Crystal	Symmetry	Theory	Average Au-site bond length (12 nearest neighbors) [Å]
WAu₂Ni₂	C2/m, #12	r²SCAN	2.753